SrLa [P-6m2, no. 187] was studied in SevenNet-0 (machine-learned potential) (remark: without LO-TO splitting), where its top optical phonon equals 77 cm⁻¹.
Within PET-OMAD-S (machine-learned potential), ZnSiAsBi [R3m, no. 160] (remark: without LO-TO splitting) is found to have a top optical phonon of 405 cm⁻¹.
ScInN2 [C2/m, no. 12] was studied in DFT-PBEsol (remark: without LO-TO splitting), where its top optical phonon equals 583 cm⁻¹.
KMo2AgC2 [P-6m2, no. 187] was studied in PET-OMat-S (machine-learned potential) (remark: without LO-TO splitting), where its top optical phonon equals 613 cm⁻¹.
Within MACE-MPA-0 (machine-learned potential), Co3Ag [I4/mmm] (remark: without LO-TO splitting) is found to have a top optical phonon of 224 cm⁻¹.
Hf2Ti2NbN5 [Imm2] was studied in SevenNet-0 (machine-learned potential) (remark: without LO-TO splitting), where its top optical phonon equals 526 cm⁻¹.
Within EAM (force field), FePtNi2 [Imma] (remark: without LO-TO splitting) is found to have a top optical phonon of 281 cm⁻¹.
ZnSiPAs [R3m, no. 160] was studied in PET-OMat-S (machine-learned potential) (remark: without LO-TO splitting), where its top optical phonon equals 509 cm⁻¹.